{"compound": "Hg3Na", "space_group": "P6/mmm, no. 191", "system": "spin-unpolarized", "method": "DFT (r2SCAN)", "theoretical band-gap energy [eV]": 0.0}
{"compound": "AgCs", "space_group": "Fm-3m, no. 225", "method": "hybrid DFT (HSE06)", "theoretical band-gap energy [eV]": 1.2}
{"compound": "ScInB2O6", "space_group": "R-3, no. 148", "method": "DD-r2SCANH with spin-orbit coupling", "theoretical band-gap energy [eV]": 7.5}
{"compound": "Au3LuO6", "space_group": "C2/m, no. 12", "method": "hybrid DFT (HSE06)", "theoretical band-gap energy [eV]": 2.7}
{"compound": "hollandite V4KO8", "method": "hybrid DFT (HSE06)", "theoretical band-gap energy [eV]": 1.6}
{"compound": "Zr2O3S", "space_group": "Pcca, no. 54", "method": "DFT (r2SCAN)", "theoretical band-gap energy [eV]": 1.5}
{"compound": "Al2GaBO6", "space_group": "Pnma, no. 62", "method": "hybrid DFT (HSE06)", "theoretical band-gap energy [eV]": 6.3}
{"compound": "Hf2InKN4", "space_group": "R-3m, no. 166", "method": "hybrid DFT (HSE06)", "theoretical band-gap energy [eV]": 3.3}
{"compound": "BeB4", "space_group": "Immm", "system": "no spin", "method": "DFT (r2SCAN)", "theoretical band-gap energy [eV]": 0.0}
{"compound": "alpha-manganese telluride", "space_group": "P6_3/mmc, no. 194", "method": "hybrid DFT (HSE06)", "theoretical band-gap energy [eV]": 1.3, "experimental value": "band gap = 1.3 eV (NiAs type, bulk crystal)"}
{"compound": "tin dioxide", "space_group": "C2/m, no. 12", "method": "DFT (r2SCAN)", "theoretical band-gap energy [eV]": 1.9, "experimental value": "SnO2 (P42/mnm): band gap = 3.62 eV (300 K)"}
{"compound": "Cu3TiTe3I", "space_group": "R3m", "method": "hybrid DFT (HSE06)", "theoretical band-gap energy [eV]": 1.5}